DFT results

* α-cristobalite SiO2(101) with 4.9 single silanols per nm², band of the Mo-C stretch of CH2 bonded to C and Mo (one mode per cell) at the reacting site after the step O-MoCl4* + AlEt3 → O-MoEtCl3* + AlEt2Cl (earlier: MoCl5 binds at O-H and loses Cl as HCl), 1.6 nm² cell: PBEsol (remark: such values missed their lab check in r2SCAN+rVV10; another conformer than in r2SCAN+rVV10; the product may have lower forms) band position (harmonic approximation) 505 cm^-1